Q: What does DFT-r2SCAN give for a Zn atom (neighbours O at 1.90, 1.99, 2.01 and 2.13 Å; H at 1.74 Å; nearest metal Zn at 2.96 Å; 1.74 Å from the defect) at interstitial H (charge 0; as H on metal; nearest metals Zn at 1.7 Å, Zn at 1.8 Å, Ga at 2.9 Å, Ga at 3.0 Å and In at 3.1 Å) in amorphous In-Ga-Zn oxide (In:Ga:Zn = 1:4:1) (remark: a learned potential made the glass; the structure isn't a minimum in HSE06; the isotropic part lacks core polarization; this form is never the stable one in HSE06)?
A: The isotropic HFCC of ⁶⁷Zn is -47.0 MHz, the ⁶⁷Zn HFC tensor principal value of least magnitude is -31.8 MHz, the principal ⁶⁷Zn HFCC (middle in magnitude) is -43.2 MHz and the ⁶⁷Zn hyperfine coupling Azz (largest-magnitude principal value) is -65.9 MHz.

Task: estimate the HSE06 on r2SCAN geometries result for a Zn atom (neighbours O at 1.82, 1.88 and 1.91 Å; nearest metal Zn at 3.08 Å; 2.15 Å from the defect) at an O vacancy (charge +1; the missing O was bonded to 1 In and 3 Zn; nearest metals In at 2.1 Å, Zn at 2.1 Å, Zn at 2.4 Å, Zn at 3.0 Å and Zn at 3.1 Å) in amorphous InGaZnO4 of low density (4.75 g/cm³) (remark: not checked against measurements; a learned potential made the glass; it may ionize in a larger cell; the isotropic part lacks core polarization; this form is never the stable one in HSE06).
Answer: isotropic HFCC of ⁶⁷Zn 7.7 MHz, ⁶⁷Zn HFC tensor principal value of least magnitude 5.2 MHz, principal ⁶⁷Zn HFCC (middle in magnitude) 7.1 MHz and ⁶⁷Zn hyperfine coupling Azz (largest-magnitude principal value) 10.9 MHz

Q: What does LAK on r2SCAN geometries give for a Zn atom (neighbours O at 1.94, 2.00, 2.02 and 2.03 Å; nearest metal Zn at 2.78 Å; 4.99 Å from the defect) at an O vacancy holding one H (charge 0; as H on metal; the missing O was bonded to 1 Ga and 3 Zn; nearest metals Ga at 1.9 Å, Zn at 2.4 Å, Zn at 2.6 Å, Ga at 2.8 Å and Zn at 2.9 Å) in amorphous gallium zinc oxide with an atomic Ga:Zn ratio of 1:1 (remark: not checked against measurements; a learned potential made the glass; the isotropic part lacks core polarization; this form is never the stable one in HSE06)?
A: The isotropic HFCC of ⁶⁷Zn is -11.6 MHz, the ⁶⁷Zn HFC tensor principal value of least magnitude is -7.7 MHz, the principal ⁶⁷Zn HFCC (middle in magnitude) is -12.3 MHz and the ⁶⁷Zn hyperfine coupling Azz (largest-magnitude principal value) is -15.0 MHz.

Q: What does DFT-r2SCAN give for a Zn atom (neighbours O at 1.96, 2.00, 2.12 and 2.16 Å; H at 1.72 Å; nearest metal Zn at 3.16 Å; 1.72 Å from the defect) at interstitial H (charge 0; as H on metal; nearest metals Zn at 1.7 Å, Zn at 1.7 Å, Ga at 2.5 Å, Zn at 2.9 Å and In at 3.4 Å) in amorphous In-Ga-Zn oxide (In:Ga:Zn = 1:3:6) (remark: a learned potential made the glass; the structure isn't a minimum in HSE06; the isotropic part lacks core polarization; this form is never the stable one in HSE06)?
A: The isotropic HFCC of ⁶⁷Zn is -13.1 MHz, the ⁶⁷Zn HFC tensor principal value of least magnitude is 4.2 MHz, the principal ⁶⁷Zn HFCC (middle in magnitude) is -16.9 MHz and the ⁶⁷Zn hyperfine coupling Azz (largest-magnitude principal value) is -26.7 MHz.

Task: estimate the HSE06 on r2SCAN geometries result for a Zn atom (neighbours O at 1.90, 1.91, 1.96 and 2.03 Å; nearest metal Zn at 2.81 Å; 4.6 Å from the defect) at an O vacancy (charge +1; the missing O was bonded to 2 Ga and 1 Zn; nearest metals Ga at 1.8 Å, Ga at 2.0 Å, Zn at 2.6 Å, Zn at 3.0 Å and Zn at 3.4 Å) in amorphous gallium zinc oxide with an atomic Ga:Zn ratio of 1:5 (remark: not checked against measurements; a learned potential made the glass; the isotropic part lacks core polarization; this form is never the stable one in HSE06).
Answer: isotropic HFCC of ⁶⁷Zn 15.0 MHz, ⁶⁷Zn HFC tensor principal value of least magnitude 13.2 MHz, principal ⁶⁷Zn HFCC (middle in magnitude) 13.9 MHz and ⁶⁷Zn hyperfine coupling Azz (largest-magnitude principal value) 17.7 MHz

Q: What does DFT-r2SCAN give for a Zn atom (neighbours O at 1.90, 1.97, 2.05 and 2.06 Å; H at 1.78 Å; nearest metal Zn at 2.96 Å; 1.78 Å from the defect) at interstitial H (charge 0; as H on metal; nearest metals Zn at 1.8 Å, Zn at 1.8 Å, Ga at 3.1 Å, In at 3.1 Å and Zn at 3.2 Å) in amorphous In-Ga-Zn oxide (In:Ga:Zn = 1:1:4) (remark: a learned potential made the glass; the structure isn't a minimum in HSE06; the isotropic part lacks core polarization; this form is never the stable one in HSE06)?
A: The isotropic HFCC of ⁶⁷Zn is -56.1 MHz, the ⁶⁷Zn HFC tensor principal value of least magnitude is -41.6 MHz, the principal ⁶⁷Zn HFCC (middle in magnitude) is -53.7 MHz and the ⁶⁷Zn hyperfine coupling Azz (largest-magnitude principal value) is -73.0 MHz.

Q: What does LAK on r2SCAN geometries give for a Zn atom (neighbours O at 1.93, 1.94 and 1.97 Å; nearest metal Ga at 2.95 Å; 2.34 Å from the defect) at an O vacancy (charge +1; the missing O was bonded to 2 Ga and 1 Zn; nearest metals Ga at 1.5 Å, Zn at 2.3 Å, Ga at 2.4 Å, Ga at 3.0 Å and Zn at 3.5 Å) in amorphous gallium zinc oxide with an atomic Ga:Zn ratio of 5:1 (remark: not checked against measurements; a learned potential made the glass; the isotropic part lacks core polarization; this form is never the stable one in HSE06)?
A: The isotropic HFCC of ⁶⁷Zn is 22.3 MHz, the ⁶⁷Zn HFC tensor principal value of least magnitude is 18.4 MHz, the principal ⁶⁷Zn HFCC (middle in magnitude) is 20.4 MHz and the ⁶⁷Zn hyperfine coupling Azz (largest-magnitude principal value) is 28.1 MHz.

Q: What does HSE06 on r2SCAN geometries give for a Zn atom (neighbours O at 1.90, 1.95 and 2.03 Å; nearest metal Zn at 2.66 Å; 2.04 Å from the defect) at an O vacancy (charge +1; the missing O was bonded to 1 In and 3 Zn; nearest metals Zn at 2.0 Å, Zn at 2.2 Å, In at 2.4 Å, Zn at 2.8 Å and Zn at 3.4 Å) in amorphous indium zinc oxide with an atomic In:Zn ratio of 1:3 (remark: not checked against measurements; a learned potential made the glass; it may ionize in a larger cell; the isotropic part lacks core polarization; this form is never the stable one in HSE06)?
A: The isotropic HFCC of ⁶⁷Zn is 116 MHz, the ⁶⁷Zn HFC tensor principal value of least magnitude is 107 MHz, the principal ⁶⁷Zn HFCC (middle in magnitude) is 116 MHz and the ⁶⁷Zn hyperfine coupling Azz (largest-magnitude principal value) is 125 MHz.

Task: estimate the DFT-r2SCAN result for a Zn atom (neighbours O at 1.87, 1.91 and 2.01 Å; nearest metal Ga at 3.11 Å; 2.41 Å from the defect) at an O vacancy (charge +1; the missing O was bonded to 1 In, 2 Ga and 1 Zn; nearest metals Ga at 1.8 Å, In at 2.4 Å, Ga at 2.4 Å, Zn at 2.4 Å and Ga at 3.5 Å) in amorphous oxide with a metal composition of In:Ga:Zn = 1:2:1 (remark: not checked against measurements; a learned potential made the glass; the isotropic part lacks core polarization; this form is never the stable one in HSE06).
Answer: isotropic HFCC of ⁶⁷Zn 11.7 MHz, ⁶⁷Zn HFC tensor principal value of least magnitude 9.2 MHz, principal ⁶⁷Zn HFCC (middle in magnitude) 10.3 MHz and ⁶⁷Zn hyperfine coupling Azz (largest-magnitude principal value) 15.4 MHz

Q: What does LAK on r2SCAN geometries give for the metal with the most spin at an O vacancy (charge +1) in amorphous In-Ga-Zn oxide (In:Ga:Zn = 1:1:2) (remark: not checked against measurements; a learned potential made the glass; the isotropic part lacks core polarization; such forms are almost never the stable ones; most sites may ionize in a larger cell)?
A: The isotropic ⁶⁷Zn hyperfine coupling (mean over 4 sites where that is Zn) is 278 MHz, the isotropic ⁶⁷Zn hyperfine coupling (lowest of 4 sites where that is Zn) is 206 MHz, the isotropic ⁶⁷Zn hyperfine coupling (highest of 4 sites where that is Zn) is 362 MHz and the scatter (1σ) of the isotropic ⁶⁷Zn hyperfine coupling (over 4 sites where that is Zn) is 68 MHz.

Task: estimate the DFT-r2SCAN result for a Zn atom (neighbours O at 1.87, 1.94 and 1.95 Å; nearest metal Ga at 2.74 Å; 2.77 Å from the defect) at interstitial H (charge 0; as a hydroxyl; nearest metals Ga at 2.4 Å, Zn at 2.5 Å, Ga at 2.6 Å, Zn at 2.7 Å and Zn at 2.8 Å) in amorphous gallium zinc oxide with an atomic Ga:Zn ratio of 1:2 (remark: not checked against measurements; a learned potential made the glass; the isotropic part lacks core polarization; this form is never the stable one in HSE06).
Answer: isotropic HFCC of ⁶⁷Zn 72.1 MHz, ⁶⁷Zn HFC tensor principal value of least magnitude 62.8 MHz, principal ⁶⁷Zn HFCC (middle in magnitude) 68.0 MHz and ⁶⁷Zn hyperfine coupling Azz (largest-magnitude principal value) 85.6 MHz

Task: estimate the DFT-r2SCAN result for a Zn atom (neighbours O at 1.93, 1.99, 2.00 and 2.04 Å; H at 1.82 Å; nearest metal Zn at 2.86 Å; 1.82 Å from the defect) at interstitial H (charge 0; as H on metal; nearest metals Zn at 1.7 Å, Zn at 1.8 Å, Zn at 2.1 Å, Zn at 3.0 Å and Zn at 3.1 Å) in amorphous indium zinc oxide with an atomic In:Zn ratio of 1:5 (remark: a learned potential made the glass; the structure isn't a minimum in HSE06; the isotropic part lacks core polarization; this form is never the stable one in HSE06).
Answer: isotropic HFCC of ⁶⁷Zn -43.7 MHz, ⁶⁷Zn HFC tensor principal value of least magnitude -30.2 MHz, principal ⁶⁷Zn HFCC (middle in magnitude) -42.5 MHz and ⁶⁷Zn hyperfine coupling Azz (largest-magnitude principal value) -58.3 MHz

Task: estimate the HSE06 on r2SCAN geometries result for a Zn atom (neighbours O at 1.95, 1.96, 1.97, 2.11 and 2.50 Å; nearest metal Zn at 2.90 Å; 4.11 Å from the defect) at an O vacancy (charge +1; the missing O was bonded to 2 Ga and 2 Zn; nearest metals Ga at 1.8 Å, Zn at 2.1 Å, Ga at 2.4 Å, Zn at 2.5 Å and Ga at 3.4 Å) in amorphous gallium zinc oxide with an atomic Ga:Zn ratio of 2:1 (remark: not checked against measurements; a learned potential made the glass; the isotropic part lacks core polarization; this form is never the stable one in HSE06).
Answer: isotropic HFCC of ⁶⁷Zn 12.2 MHz, ⁶⁷Zn HFC tensor principal value of least magnitude 11.5 MHz, principal ⁶⁷Zn HFCC (middle in magnitude) 11.6 MHz and ⁶⁷Zn hyperfine coupling Azz (largest-magnitude principal value) 13.4 MHz

Q: What does DFT-r2SCAN give for a Zn atom (neighbours O at 1.90, 1.92 and 1.92 Å; nearest metal In at 2.73 Å; 1.96 Å from the defect) at an O vacancy (charge +1; the missing O was bonded to 2 In and 2 Zn; nearest metals Zn at 2.0 Å, In at 2.0 Å, In at 2.1 Å, Zn at 2.2 Å and Zn at 3.1 Å) in amorphous oxide with a metal composition of In:Ga:Zn = 5:1:6 (remark: not checked against measurements; a learned potential made the glass; it may ionize in a larger cell; the isotropic part lacks core polarization; this form is never the stable one in HSE06)?
A: The isotropic HFCC of ⁶⁷Zn is 157 MHz, the ⁶⁷Zn HFC tensor principal value of least magnitude is 147 MHz, the principal ⁶⁷Zn HFCC (middle in magnitude) is 148 MHz and the ⁶⁷Zn hyperfine coupling Azz (largest-magnitude principal value) is 175 MHz.